Simulation summary

r2SCAN predicts that AuPdNb (space group I4mm, tetragonal) has a mean Bader basin volume (Nb) of 14.1 Å³, a mean Bader basin volume (Pd) of 16.7 Å³ and a mean Bader basin volume (Au) of 18.8 Å³.
r2SCAN+rVV10 gives Y5AsTe5 (space group C2/m, monoclinic) a mean Bader basin volume (Y) of 16.5 Å³, a mean Bader basin volume (As) of 35.9 Å³ and a mean Bader basin volume (Te) of 42.9 Å³.
r2SCAN gives Lu3Ga5O12 (space group Ia-3d) a mean Bader basin volume (Lu) of 11.5 Å³, a mean Bader basin volume (Ga) of 8.0 Å³ and a mean Bader basin volume (O) of 12.6 Å³.
r2SCAN gives Ni3Sc (space group P6_3/mmc, hexagonal) a mean Bader basin volume (Sc) of 9.6 Å³ and a mean Bader basin volume (Ni) of 13.6 Å³.